{"compound": "Mg5Cu (10-10) surface", "space_group": "P-62m", "system": "film thickness 13.8 Å", "method": "HSE06", "remark": "doubtful", "density of states within about 0.2 eV of the Fermi level [states/eV per atom]": 0.360}
{"compound": "ordered Hf0.5Ti0.5SSe", "space_group": "Pm", "system": "neutral point defect Va_S (next to 1 Hf and 2 Ti), 24-atom simulation cell", "method": "SCAN", "density of states within about 0.4 eV of the Fermi level [states/eV per atom]": 0.407}
{"compound": "Ta2Nb2Ru", "space_group": "I4/mmm", "system": "(101) surface, 9.4 Å film", "method": "LDA", "work function [eV]": 3.74}
{"compound": "EuCuOSe (100) surface", "space_group": "P4/nmm", "system": "film thickness 3.9 Å", "method": "r2SCAN", "surface energy [J/m2]": 0.62}
{"compound": "SnGe3", "space_group": "C2", "method": "r2SCAN", "lattice constant a [Å]": 13.17, "lattice constant b [Å]": 5.898, "lattice constant c [Å]": 8.363}
{"compound": "Pd7Ag", "space_group": "Fm-3m", "system": "neutral point defect Va_Pd (next to 2 Ag and 10 Pd), supercell of 32 atoms, under silver-rich conditions", "method": "mBEEF", "remark": "doubtful: it includes the strain energy of another functional's geometry", "defect formation energy [eV]": 1.09}
{"compound": "Nb2SiSTe", "space_group": "P3m1", "method": "SCAN+rVV10", "density of states within about 0.4 eV of the Fermi level [states/eV per atom]": 0.357}
{"compound": "TaMoReSe6", "space_group": "Cm", "system": "free-standing 2D crystal, 3 layers thick", "method": "PET-OMAD-S+D3(BJ) (machine-learned potential)", "cleavage energy [J/m2]": 0.89}
{"compound": "SrNiCu2", "space_group": "R-3m", "system": "(10-10) surface, 7.1 Å film", "method": "r2SCAN", "surface energy [J/m2]": 1.35}
{"compound": "MgPb2SnSe4", "space_group": "C2/m", "method": "HSE06", "computed smallest direct gap [eV]": 0.972}
{"compound": "ZrSHCl", "space_group": "R3m", "method": "r²SCAN+D3(BJ)", "computed smallest direct gap [eV]": 2.531}
{"compound": "TiTa2NbC4 (110) surface", "space_group": "P4mm", "system": "film thickness 8.8 Å", "method": "BEEF-vdW", "density of states within about 0.2 eV of the Fermi level [states/eV per atom]": 0.310}
{"compound": "KMnTe2 (100) surface", "space_group": "I-4m2", "system": "film thickness 8.5 Å", "method": "HSE06", "remark": "doubtful: it includes the strain energy of another functional's geometry", "surface energy [J/m2]": 0.19}
{"compound": "YAgSSe (100) surface", "space_group": "P21", "system": "film thickness 12.5 Å", "method": "N12-SX", "remark": "doubtful: it includes the strain energy of another functional's geometry", "surface energy [J/m2]": 0.45}
{"compound": "K2SiP2", "space_group": "Ibam", "system": "Al substituting for Si, 1 in 6", "method": "PET-OMAD-S (machine-learned potential)", "substitution energy [eV]": 0.10}
{"compound": "InCdTiCl6 (11-20) surface", "space_group": "P312", "system": "film thickness 9.9 Å", "method": "PBEsol", "surface energy [J/m2]": 0.18}
{"compound": "lacunar spinel V4AlS8", "space_group": "F-43m", "system": "point defect O_S (3-fold site), with 12.5% oxygen", "method": "PBEsol", "density of states within about 0.4 eV of the Fermi level [states/eV per atom]": 0.537, "spin polarisation near the Fermi level [%]": 10.26, "net spin moment of the cell [μB]": 0.976, "largest spin moment on one atom [μB]": 0.270}
{"compound": "YTaN2", "space_group": "Pnma", "system": "La substituting for Y, 1 in 8", "method": "r²SCAN+D3(BJ)", "density of states within about 0.4 eV of the Fermi level [states/eV per atom]": 0.205}
{"compound": "L12 YbIn3 (111) surface", "system": "film thickness 5.3 Å", "method": "HSE06", "remark": "doubtful: it includes the strain energy of another functional's geometry", "surface energy [J/m2]": 0.61}
{"compound": "hexagonal Mn3Sn", "space_group": "P63/mmc", "system": "Au substituting for Sn, 1 in 6", "method": "PBEsol", "density of states within about 0.4 eV of the Fermi level [states/eV per atom]": 1.306, "spin polarisation near the Fermi level [%]": 46.00, "net spin moment of the cell [μB]": 23.42, "largest spin moment on one atom [μB]": 1.595}
{"compound": "Cu7Zn2Ga2 (010) surface", "space_group": "Imm2", "system": "film thickness 16.2 Å", "method": "r²SCAN+rVV10", "density of states within about 0.2 eV of the Fermi level [states/eV per atom]": 0.278}
{"compound": "ZnWO4 (zinc tungstate)", "space_group": "P21/c", "system": "(001) surface, film thickness 5.1 Å", "method": "r²SCAN+rVV10", "surface energy [J/m2]": 1.03}
{"compound": "ordered Zn0.75Hg0.25S0.75Te0.125Se0.125", "space_group": "Imm2", "method": "HSE06", "computed band gap [eV]": 1.63}
{"compound": "Zr5Te4", "space_group": "I4/m", "system": "point defect Pd_Zr (12-fold site), substitution level 1/15", "method": "HSE06", "density of states within about 0.4 eV of the Fermi level [states/eV per atom]": 0.459}